With DFT-r2SCAN, we obtain for dilute-limit Ba incorporation in α-dicobalt silicide (remark: it replaces Si) a ΔH_sol at saturation of 6.92 eV and a ΔV of 16.9 Å³ per solute atom.

Calculations on dilute-limit Si incorporation in ScAu in #221 with DFT-r2SCAN (remark: it replaces Au) yield a ΔH_sol at saturation of 0.51 eV and a ΔV of -2.2 Å³ per solute atom.

With DFT-r2SCAN, we obtain for dilute-limit Sn incorporation in δ-tungsten mononitride (remark: it replaces W) a ΔH_sol at saturation of 2.40 eV and a ΔV of 9.3 Å³ per solute atom.

Calculations on dilute-limit Co incorporation in copper germanium sulphide in #44 with DFT-r2SCAN (remark: it replaces Ge) yield a ΔH_sol at saturation of 0.51 eV, a ΔV of -5.9 Å³ per solute atom and a magnetic moment m of the solute of 2.1 μ_B.

With DFT-r2SCAN, we obtain for dilute-limit Sn incorporation in ThRh₂Ge₂ in #139 (remark: it replaces Ge) a ΔH_sol at saturation of 0.54 eV and a ΔV of 8.3 Å³ per solute atom.

Calculations on dilute-limit Cu incorporation in FeNi₈ in #139 with DFT-r2SCAN (remark: it replaces Ni) yield a ΔH_sol at saturation of 0.28 eV and a ΔV of 0.9 Å³ per solute atom.

With DFT-r2SCAN, we obtain for a dilute Pt solute in Cr3B4 in Immm (remark: it replaces Cr) a ΔH_sol at saturation of 1.12 eV and a ΔV of 5.5 Å³ per solute atom.

Calculations on a dilute Sb solute in NiCu3 in Pm-3m with DFT-r2SCAN (remark: it replaces Cu) yield a ΔH_sol at saturation of 0.22 eV and a ΔV of 9.8 Å³ per solute atom.